Calculated properties

Formula  Symmetry  Functional  Basal-plane resistivity scaling figure of merit (ρ_0λ) [10⁻¹⁶ Ω m²]  c-axis resistivity scaling figure of merit (ρ_0λ) [10⁻¹⁶ Ω m²]
TaHfN₂  No. 164  DFT (r2SCAN)  8.222  18.42